Simulation summary

[r2SCAN+rVV10 with HSE06 band edges] PrB₆ (111) contact to YPO₄ (110) (remark: this method failed a lab check: a barrier's change between two metals on one substrate; 4f levels left out): n-SBH = 2.61 eV, p-SBH = 5.26 eV
[r2SCAN+rVV10] 2D heterostructure SnS/WSe₂: interface binding energy = 19.0 meV Å⁻², interfacial distance = 3.42 Å, interface dipole = 0.0276 eV
[r2SCAN+rVV10] film of TiC (100) on tetragonal GeO₂ (100): minimum interfacial distance = 1.93 Å, interface dipole = -2.28 eV
[r2SCAN+rVV10] WSeTe on HfNI: interface binding energy = 16.5 meV Å⁻², interfacial distance = 3.90 Å, interface dipole = 0.0341 eV